Simulation summary

the Pt₃Te₄(0001) (R3̄m)/LiAlGe(110) (F4̄3m) interface was studied in r²SCAN+rVV10 with HSE06 band edges (remark: this method failed a lab check: a barrier's change between two metals on one substrate), where its n-type Schottky barrier equals 0.281 eV and its p-type Schottky barrier equals 0.0438 eV.
Within r²SCAN+rVV10 with HSE06 band edges, Fm-3m Pt(111) on R-3 Te4O9(0001) (remark: this method failed a lab check: a barrier's change between two metals on one substrate) is found to have an n-type Schottky barrier of 0.416 eV and a p-type Schottky barrier of 3.20 eV.
Within r²SCAN+rVV10 with HSE06 band edges, Au(111) on Sc2O3(110) (bixbyite structure) is found to have an n-type Schottky barrier of 3.22 eV.
Within r²SCAN+rVV10 with HSE06 band edges, the Fe₃Si(110) (Fm3̄m)/Sc₂Se₃(001) (Fddd) interface (remark: this method failed a lab check: a barrier's change between two metals on one substrate) is found to have an n-type Schottky barrier of 0.164 eV and a p-type Schottky barrier of 1.08 eV.